According to PBEsol, a free-standing 2D crystal of Mo3S4Te2 (remark: doubtful) has an electron affinity of 3.43 eV. According to PBE, Ca2NbO6Ru (space group P4/mmm) (lattice fixed to that of Sr2RuNbO6) has a mean distance to the nearest neighbour of 2.126 Å and a mean distance from the Ca site to its 12 nearest neighbours of 2.851 Å.